Simulation summary

- TaAg₆Al₂ (I4/mmm), (001) slab: the study of adsorption in HSE06+D4 (starting from r²SCAN's structures) O adsorption energy (HSE06+D4) 1.34 eV
- NiCoO₂ (R3̄m), (101̄4) slab: the study of adsorption in HSE06+D4 (starting from r²SCAN's structures) O adsorption energy (HSE06+D4) 3.20 eV
- ZnIn₂SiN₄ (Pna2₁), (010) slab: the study of adsorption in HSE06+D4 (starting from r²SCAN's structures) O adsorption energy (HSE06+D4) 2.00 eV, S adsorption energy (HSE06+D4) -0.67 eV, ΔE_O* − ΔE_S* at the HSE06-D4 level 2.67 eV
- MnSnAs₂ (I4̄2d), (101) slab: the study of adsorption in HSE06+D4 (starting from r²SCAN's structures) O adsorption energy (HSE06+D4) 0.55 eV, adsorption energy E_ads of CO calculated using HSE06 with the D4 dispersion correction -0.49 eV, oxygen adsorption energy minus CO adsorption energy from HSE06 with the D4 dispersion correction 1.04 eV
- CuAu (I41/amd), (001) surface: the study of adsorption in HSE06+D4 (starting from r²SCAN's structures) O adsorption energy (HSE06+D4) 1.95 eV, adsorption energy E_ads of OH calculated using HSE06 with the D4 dispersion correction 0.47 eV, oxygen adsorption energy minus OH adsorption energy from HSE06 with the D4 dispersion correction 1.47 eV
- Ga₂AlAs₃ (Pmn2₁), (010) slab: the study of adsorption in HSE06+D4 (starting from r²SCAN+rVV10's structures) O adsorption energy (HSE06+D4) 1.16 eV, S adsorption energy (HSE06+D4) -0.19 eV, ΔE_O* − ΔE_S* at the HSE06-D4 level 1.35 eV
- GaSiAs (Imm2), (010) slab: the study of adsorption in HSE06+D4 (starting from r²SCAN's structures) O adsorption energy (HSE06+D4) 1.24 eV, S adsorption energy (HSE06+D4) -0.19 eV, ΔE_O* − ΔE_S* at the HSE06-D4 level 1.43 eV
- Mg2CdZn2Te5 (I-4m2), (1110) surface: the study of adsorption in HSE06+D4 (starting from r²SCAN+rVV10's structures) O adsorption energy (HSE06+D4) 0.96 eV, S adsorption energy (HSE06+D4) 0.16 eV, ΔE_O* − ΔE_S* at the HSE06-D4 level 0.80 eV
- CsTa12Ge3C6Se6 (P-62m), (0001) surface: the study of adsorption in HSE06+D4 (starting from r²SCAN's structures) O adsorption energy (HSE06+D4) 2.53 eV
- La₂Au₅Ge₃ (Ibam), (101) slab: the study of adsorption in HSE06+D4 (starting from r²SCAN's structures) O adsorption energy (HSE06+D4) -0.29 eV
- Cu₂CdSnTe₄ (I4̄2m), (001) slab: the study of adsorption in HSE06+D4 (starting from r²SCAN+rVV10's structures) O adsorption energy (HSE06+D4) 1.87 eV, S adsorption energy (HSE06+D4) 0.80 eV, ΔE_O* − ΔE_S* at the HSE06-D4 level 1.07 eV
- CuAgAu₂ (P4/mmm), (102) slab: the study of adsorption in HSE06+D4 (starting from r²SCAN's structures) O adsorption energy (HSE06+D4) 1.88 eV, adsorption energy E_ads of OH calculated using HSE06 with the D4 dispersion correction 0.43 eV, oxygen adsorption energy minus OH adsorption energy from HSE06 with the D4 dispersion correction 1.46 eV
- Sc₂Ta₃Hg₂C₄ (P6₃/mmc), (0001) slab: the study of adsorption in HSE06+D4 (starting from r²SCAN's structures) O adsorption energy (HSE06+D4) 1.77 eV
- ZnSiSe (Pmn2₁), (010) slab: the study of adsorption in HSE06+D4 (starting from r²SCAN's structures) O adsorption energy (HSE06+D4) 2.48 eV, S adsorption energy (HSE06+D4) 0.61 eV, ΔE_O* − ΔE_S* at the HSE06-D4 level 1.87 eV
- La4Pt9Ga24 (C2/m), (010) surface: the study of adsorption in HSE06+D4 (starting from r²SCAN's structures) O adsorption energy (HSE06+D4) -1.03 eV
- MgAg6Al2 (Immm), (013) surface: the study of adsorption in HSE06+D4 (starting from r²SCAN's structures) O adsorption energy (HSE06+D4) -0.87 eV
- Pd₅Ag₄Al (Cmmm), (010) slab: the study of adsorption in HSE06+D4 (starting from r²SCAN's structures) O adsorption energy (HSE06+D4) 2.47 eV
- HgCd₂ZnTe₄ (P4̄m2), (001) slab: the study of adsorption in HSE06+D4 (starting from r²SCAN+rVV10's structures) O adsorption energy (HSE06+D4) 2.28 eV, S adsorption energy (HSE06+D4) 0.71 eV, ΔE_O* − ΔE_S* at the HSE06-D4 level 1.58 eV
- Sc₂GeSe (P4/nmm), (001) slab: the study of adsorption in HSE06+D4 (starting from r²SCAN's structures) O adsorption energy (HSE06+D4) 0.84 eV
- TiTaC₂ (R3̄m), (101̄4) slab: the study of adsorption in HSE06+D4 (starting from r²SCAN's structures) O adsorption energy (HSE06+D4) 0.56 eV
- Ti2Ta5Mo2Hg2B16 (R-3m), (0001) surface: the study of adsorption in HSE06+D4 (starting from r²SCAN's structures) O adsorption energy (HSE06+D4) 2.41 eV
- In₂AlAs₃ (Pmn2₁), (010) slab: the study of adsorption in HSE06+D4 (starting from r²SCAN+rVV10's structures) O adsorption energy (HSE06+D4) 1.56 eV, S adsorption energy (HSE06+D4) -0.06 eV, ΔE_O* − ΔE_S* at the HSE06-D4 level 1.62 eV
- pirquitasite (Ag₂ZnSnS₄) (I4̄), (100) slab: the study of adsorption in HSE06+D4 (starting from r²SCAN+rVV10's structures) O adsorption energy (HSE06+D4) 1.83 eV, S adsorption energy (HSE06+D4) -0.10 eV, ΔE_O* − ΔE_S* at the HSE06-D4 level 1.93 eV
- Sc₂Se₃ (Fddd), (010) slab: the study of adsorption in HSE06+D4 (starting from r²SCAN's structures) O adsorption energy (HSE06+D4) 1.02 eV, S adsorption energy (HSE06+D4) -0.22 eV, ΔE_O* − ΔE_S* at the HSE06-D4 level 1.25 eV